First-principles data

| Crystal | System | Theory | Remark | Result |
|---|---|---|---|---|
| otherwise H-covered Ge(001)-2×1 | reaction SiH2Br2(g) → SiH2Br* + Br* (dissociative adsorption) at the two atoms of one dimer (bare Ge and bare Ge), 2.56 nm² cell | HSE06-D3(BJ)//r2SCAN+rVV10 with a ωB97M-V cluster correction | r2SCAN+rVV10 missed its lab check on barriers; a barrierless path may exist | activation barrier (from the adsorbed state) 0.29 eV; transition-state energy (relative to the separated reactants) -0.30 eV; reverse barrier 1.57 eV; overall barrier (largest rise from any state to a later one) 0.29 eV |
| Si(100)-(2×1), with one OH and one H on each dimer, and every OH on the same side of the row | reaction O-H* + O-SiH(NMe2)2* → (O)2SiH(NMe2)* + HNMe2 (later ligand exchange; following O-H* + SiH(NMe2)3 → O-SiH(NMe2)2* + HNMe2; the grafted Si is bonded to one O of the surface), 1.18 nm² cell | r2SCAN+rVV10 | not checked against measurements; may be largely strain | reaction energy (to the separated products) 0.38 eV; reaction energy (to the adsorbed products, before desorption) 0.04 eV; desorption energy of the gaseous product 0.34 eV |